First-principles data

Q: What does r2SCAN+rVV10 give for an Ag monomer on Mo(211) (remark: the slab's magnetism may be an artefact)?
A: The distance to the closest Mo atom at the transition state for the easiest surface hop is 2.76 Å, the z_TS − z_top(clean) for the lowest-barrier hop is 1.56 Å, the Bader charge at the saddle point of the lowest-barrier hop is -0.29 e and the magnitude of the adatom's Hirshfeld magnetic moment (spin only) at the easiest hop's transition state is 0.01 μ_B.

Task: estimate the rev-vdW-DF2 result for an isolated Pd adatom on clean β-Mo2N(001).
Answer: shortest distance to an Mo atom at the most stable adsorption site 2.72 Å, h_ad at the global-minimum site (zero at the clean surface's outermost atom) 1.50 Å, Bader charge in the ground-state adsorption site -0.51 e and magnitude of the adatom's Hirshfeld magnetic moment (spin only) at the lowest-energy site 0.00 μ_B